HSE06 hybrid DFT predicts that the (010) surface of BaSnS2 (P21/c) (ending in BaS over Sn, from the bulk band edges) has an electron affinity of 1.70 eV. HSE06 hybrid DFT predicts that the (001) face of Rb2Ni(H2P2O7)2·2H2O (P-1, #2) (top layer O, then HO, from the bulk band edges) has an electron affinity of 1.86 eV. HSE06 hybrid DFT predicts that the (100) surface of Ba2AlSbO6 (Fm-3m) (ending in Ba2O2 over AlSbO4, from the bulk band edges) has an electron affinity of 0.88 eV. HSE06 hybrid DFT predicts that the (10-14) face of PbSnTe2 (R3m, #160) (top layer Pb, then Te, from the bulk band edges) has an electron affinity of 3.98 eV. HSE06 hybrid DFT gives the (010) face of Ba2RuF8 (C2/m, #12) (top layer 2 F, then Ba2RuF4, from the bulk band edges) an electron affinity of 4.56 eV. HSE06 hybrid DFT gives the (110) face of kesterite Ag2ZnGeS4 (I-4, #82) (top layer a half-occupied layer of AgZn, then S, from the bulk band edges) an electron affinity of 4.22 eV. When SiC (6H, P63mc) is measured, the electron affinity is 3.7 eV (300 K). r2SCAN meta-GGA predicts that the (11-20) surface of 24R-SiC (R3m) (ending in SiC over SiC, from the bulk band edges) has an electron affinity of 4.05 eV. HSE06 hybrid DFT predicts that the (0001) surface of SrCaF4 (R-3m) (ending in F over Ca, from the bulk band edges) has an electron affinity of 0.43 eV. r2SCAN+rVV10 gives the (111) face of BaSrAuAs (F-43m, #216) (top layer a half-occupied layer of Au, then Ba, from the bulk band edges) an electron affinity of 2.26 eV. r2SCAN+rVV10 gives the (001) surface of CeTeCl (Pnma) (ending in Cl over Ce, from the bulk band edges) an electron affinity of 4.76 eV. r2SCAN meta-GGA predicts that the (001) face of Rb4B9S9 (P-1, #2) (top layer Rb, then S, from the bulk band edges) has an electron affinity of 1.34 eV. r2SCAN meta-GGA gives the (20-1) face of Cu2In2Se3S (C2, #5) (top layer Cu, then S, from the bulk band edges) an electron affinity of 5.05 eV. r2SCAN meta-GGA predicts that the (001) face of Ca2TiO4 (I4/mmm, #139) (top layer O, then Ca, from the bulk band edges) has an electron affinity of 2.22 eV. HSE06 hybrid DFT predicts that the (110) face of La11Y5O24 (C2, #5) (top layer LaO2, then Y2O2, LaO2 and LaO3, from the bulk band edges) has an electron affinity of 0.89 eV. HSE06 hybrid DFT predicts that the (100) face of Ba4Hf3S10 (I4/mmm, #139) (top layer Ba4Hf3S10, then Ba4Hf3S10, from the bulk band edges) has an electron affinity of 3.86 eV. r2SCAN+U predicts that the (11-1) face of Ag2CuFeF7 (C2/c, #15) (top layer 2 F, then Ag2Fe (out of Ag3Fe) and F, from the bulk band edges) has an electron affinity of 5.09 eV. r2SCAN meta-GGA gives the (101) face of dicalcium germanide (Pnma, #62) (top layer CaGe, then Ca, from the bulk band edges) an electron affinity of 2.54 eV. r2SCAN meta-GGA gives the (102) surface of Ru2Ge3 (P-4c2) (ending in Ge over Ge and 2 Ru, from the bulk band edges) an electron affinity of 3.83 eV. r2SCAN meta-GGA gives the (001) face of monoclinic GaAlO3 (C2/m, #12) (top layer O, then Al, from the bulk band edges) an electron affinity of 4.46 eV. HSE06 hybrid DFT predicts that the (11-20) face of tripotassium sodium disulfate (P-3m1, #164) (top layer 2 O, then K3NaS2O4, from the bulk band edges) has an electron affinity of 0.25 eV. r2SCAN meta-GGA predicts that the (10-1) face of CuCo3(PO4)4 (Pm, #6) (top layer 2 O, then O and Co, from the bulk band edges) has an electron affinity of 7.99 eV. r2SCAN meta-GGA gives the (110) surface of Y3Si2O8Cl (Pnma) (ending in 2 O (out of O3Cl) over OCl (out of O3Cl) and O, from the bulk band edges) an electron affinity of 2.52 eV. HSE06 hybrid DFT gives the (001) face of lutetium nickelate (P21/c, #14) (top layer a half-occupied layer of O, then Ni, from the bulk band edges) an electron affinity of 5.26 eV. HSE06 hybrid DFT gives the (10-1) face of AgHgPS4 (Pc, #7) (top layer S, then AgHgP, from the bulk band edges) an electron affinity of 4.41 eV.